Calculated properties

InBN2 (#146); r2SCAN+D3(BJ); average volume per atom: 12.2 Å3/atom
ordered GeTe0.5Se0.5, 2D sheet, uniaxially strained by +2% along a shortest lattice vector; RPBE (remark: doubtful); electron affinity χ: 3.54 eV
WSnS4 (#187); LDA; formation energy per atom: -0.53 eV atom⁻¹
MoO3, 2D sheet, biaxially strained in plane by +1%; WC; VBM depth below vacuum: 8.24 eV
Ni5Li4Ga (P4/m); PBE; mass per unit volume: 5.699 g/cm³; mean NN distance: 2.447 Å; a-axis length: 6.200 Å; lattice parameter c: 2.963 Å; mean bond length between the Li site and its 14 nearest neighbours: 2.619 Å
PbSn (#119), under 4 GPa pressure; PET-OMat-S (machine-learned potential); average volume per atom: 28.6 Å3/atom
Sc5BN6 (#156); PET-OMAD-S (machine-learned potential); average volume per atom: 12.9 Å3/atom
TaW7 (#10); LDA (remark: doubtful: it includes the strain energy of another functional's geometry); formation energy per atom: -0.05 eV atom⁻¹